DFT results

Q: What does RPBE give for Si at the Σ5 (210)[001] symmetric tilt grain boundary in fcc Al (one solute atom per 0.89 nm²) (remark: the same calculation in r2SCAN missed its lab check)?
A: The minimum segregation energy over all sites, relative to a substitutional site in bulk Al (negative if bound) is -0.26 eV.